1. FeRu4Al3 (P4/mmm): r2SCAN modulus of rigidity 121 GPa, Young's modulus E 308 GPa
2. SiTe (silicon monotelluride) (Cmc2₁): r2SCAN+rVV10 modulus of rigidity 19 GPa, Young's modulus E 46 GPa
3. Ni-Ir compound NiIr (P4/mmm): r2SCAN modulus of rigidity 141 GPa, Young's modulus E 363 GPa
4. RbTlFeCrVO5(PO4) (Pnma): r2SCAN+U modulus of rigidity 20 GPa, Young's modulus E 52 GPa
5. D03 Ta₃W: r2SCAN modulus of rigidity 75 GPa, Young's modulus E 202 GPa
6. MgSc2GaZrN5 (P3m1): r2SCAN modulus of rigidity 108 GPa, Young's modulus E 273 GPa
7. Ta4Nb2Fe7H3 (R32): r2SCAN modulus of rigidity 86 GPa, Young's modulus E 221 GPa
8. titanium vanadium nitride (Ti₅V₂N₈) (I4/mmm): r2SCAN modulus of rigidity 191 GPa, Young's modulus E 459 GPa